[optB88-vdW] NbO (niobium oxide) in Pm-3m, no. 221, (110) slab, 3.9 Å slab (remark: doubtful: it includes the strain energy of another functional's geometry): surface energy γ = 2.87 J/m^2
[HSE] SbAs2Se6 in C2/c, no. 15, (110) slab, 15.8 Å slab: work function φ = 5.03 eV
[HSE] TiTaCN in R3m, no. 160, (11-20) slab, 9.2 Å slab: calculated band gap = 0.00 eV
[HSE] Ba2LaSbO6 in C2/m, no. 12, N-on-O substitution (4-fold site), substituted fraction x = 1/24: calculated largest energy gap near the Fermi level = 2.610 eV, calculated E_LUMO − E_HOMO = 2.441 eV, total spin moment per cell = 1 Bohr magnetons, maximum local spin moment = 0.710 Bohr magnetons
[HSE] LaPt2Zn2 intermetallic in I4/mmm, no. 139, (100) slab, 4.0 Å slab: calculated band gap = 0.00 eV
[DFT-LDA] YAlSi (yttrium aluminum silicide) in I4_1md, no. 109, (110) slab, 7.2 Å slab: electronic density of states near the Fermi level (within about 0.2 eV) = 0.453 states/eV per atom
[GGA-PBEsol] Li2HgBr4 (lithium mercury bromide) in P-42m, no. 111, neutral missing Br atom, 28 atoms per supercell: total spin moment per cell = 0.926 Bohr magnetons, maximum local spin moment = 0.267 Bohr magnetons
[optPBE-vdW] LuScHfO5 (lutetium scandium hafnium oxide) in Cmc2_1, no. 36, N-on-O substitution (site 2 of 5), substituted fraction x = 1/20: total spin moment per cell = 0.999 Bohr magnetons, maximum local spin moment = 0.455 Bohr magnetons
[r²SCAN+D3(BJ)] TiPdSi in Pnma, Ge substituting for Si, 1 in 8: energy of substitution = 0.43 eV
[GGA-PBEsol] ScAlN2 (scandium aluminum nitride) in Pm, no. 6, neutral missing Al atom (site 1 of 4), 32-atom cell, μ_i = μ_i(pure element): E_f = 8.88 eV
[optB86b-vdW] TiPtSe4 (titanium platinum selenide) in C2/m, no. 12, isolated sheet, 3-layer-thick film: valence band maximum below the vacuum level = 5.47 eV
[r²SCAN] CrB-type YSi, (001) slab, 11.4 Å slab: electronic density of states near the Fermi level (within about 0.2 eV) = 0.441 states/eV per atom
[DFT-LDA] Mg2ScZn intermetallic in P4mm, no. 99, (110) slab, 8.9 Å slab: work function φ = 3.79 eV
[r²SCAN] Al2GaTe3 (aluminum gallium telluride) in C2/m, no. 12: E_form = -0.25 eV per atom
[HSE] V3C (vanadium carbide) in Pmmn, no. 59, (100) slab, 10.4 Å slab: work function φ = 4.68 eV
[r²SCAN] Al2PAs in Pca2_1, no. 29, Ge-on-As substitution, substituted fraction x = 1/8: lattice constant a = 6.845 Å, unit-cell parameter b = 6.867 Å, lattice parameter c = 6.806 Å, mean distance between the dopant and its 4 nearest neighbours = 2.489 Å, volumetric strain based on volume per atom = -0.096 %